At the DD-r2SCANH level, tetragonal scheelite BiVO4 in I4_1/a, No. 88 shows a calculated band gap of 3.67 eV.